Computed values

- slab of Si(111) whose top-layer atoms are each capped with one H, etch step (*Si)GeBr3 + H2O(g) → *SiH + GeBr3(OH)(g) (H2O breaking the last Ge-Si back bond), simulation cell of 1.15 nm²: rev-vdW-DF2//r2SCAN+rVV10 (remark: r2SCAN+rVV10 missed its lab check on barriers) forward barrier from the adsorbed state 2.25 eV, ΔE$_{TS}$ vs. isolated reactants 2.01 eV, E$_{a}$,rev (from adsorbed products) 1.70 eV, overall E$_{a}$ (max. rise from any state to a later one, incl. desorption) 2.25 eV
- α-cristobalite SiO2(101) with 4.9 single silanols per nm², reaction O-HfBr3* + H2O → O-HfBr2(OH)* + HBr (co-reactant's ligand exchange; following O-H* + HfBr4 → O-HfBr3* + HBr; the grafted Hf is bonded to one O and one OH of the surface), 1.63 nm² cell: ωB97M-V//r2SCAN+rVV10 (remark: r2SCAN+rVV10 missed its lab check on barriers) E$_{a}$ (relative to the adsorbed state) 1.07 eV, energy of the transition state above the separated reactants 0.06 eV, E$_{a}$,rev (from adsorbed products) 0.06 eV, effective energy barrier including the desorption step (largest climb from any state to any later state) 1.26 eV